formula, space group, theory, total (electronic + ionic) dielectric constant
monoclinic CuBF5, C2/c, r²SCAN and HSE06, 4.1
C12H12F4O8Zn, P-1, r²SCAN and r²SCAN+rVV10, 3.5